Hf₃C₂N [Immm]
functional: DFT-r2SCAN
magnetization M: 0.0 μB per atom

Na₂CuOsO₆ [I4/m]
functional: r2SCAN+U
magnetization M: 0.0 μB per atom

MnCoRhSi [P4/nmm]
functional: DFT-r2SCAN
magnetization M: 1.2 μB per atom

NH₄In₄I₅ [P4̄]
functional: r2SCAN+rVV10
magnetization M: 0.0 μB per atom